Within a collision-limit estimate on ωB97M-V//PBE0-D3(BJ), the gas-phase reaction GeH2I2 → GeH2I + I (remark: not checked against measurements) is found to have an upper-bound log10 k(p→∞) at 200 °C, with k in s⁻¹ of -10.6, an upper-bound log10 k(p→∞) at 300 °C, with k in s⁻¹ of -5.8 and an upper-bound log10 k(p→∞) at 400 °C, with k in s⁻¹ of -2.4.

Within DFT (r2SCAN), a free-standing 0.55 nm diameter [110] nanowire of RuSi (space group Pm-3m) (8 atoms per repeat, as Ru4Si4) (remark: magnetic here, unlike the bulk, perhaps spuriously) is found to have a N(EF) of 0.553 states/(eV atom).

BO adspecies on the Al termination of Al3Ti(110) was studied in RPBE//rev-vdW-DF2 (remark: the same calculation in rev-vdW-DF2 missed its lab check), where its energy of formation from BH3(g), H2O(g) and H2(g) equals -1.43 eV.

Within r²SCAN with spin–orbit coupling + Boltzmann transport with a constant relaxation time, MoPt2Si3 (space group Pmc21, No. 26) (r2SCAN cell and atomic positions, with b > c > a) (remark: the same calculation in r2SCAN missed its lab check on Hall coefficients for a constant mean free path; so anisotropic that a polycrystal's value can lie far from the mean) is found to have an initial slope dρ_H/dB of the ordinary Hall resistivity for B ∥ a at 295 K (negative if electron-like) of -7.66 ×10⁻¹⁰ m³/C, a weak-field ordinary Hall coefficient at 295 K with the magnetic field along the b axis of 0.898 ×10⁻¹⁰ m³/C, an ordinary weak-field Hall coefficient at 295 K with the field along the c axis (negative for electron-like carriers) of 1.41 ×10⁻¹⁰ m³/C and a 295 K ordinary Hall coeff. (low field, avg. over directions, − for electrons, + for holes) of -1.79 ×10⁻¹⁰ m³/C.